| Crystal | Space group | Method | Remark | Result |
|---|---|---|---|---|
| monoclinic Lu7HfV8O24 | Pm | DFT-r2SCAN | the magnetic order is undecided | site magnetic moment (max.) 1.63 Bohr magnetons; μ_0M_s 0.01 T; Fermi-level spin polarization magnitude 21 %; ferromagnetic stabilization energy relative to the lowest competing magnetic order -6 meV per magnetic atom |
| monoclinic TlZr2S4 | P2_1/m | DFT-r2SCAN | - | bulk modulus K 40 GPa |
| Lu2Cu3AlS6 | P31m | DFT-r2SCAN | - | shallow-donor binding energy in the hydrogenic effective-mass approximation 61.3 meV; effective Bohr radius of a hydrogenic donor 9.2 angstrom; static dielectric constant for point-charge screening 12.7 |
| (331)-oriented cubic Rh2ZnAl surface | Fm-3m | DFT-r2SCAN | - | surface formation energy 2.32 J m-2 |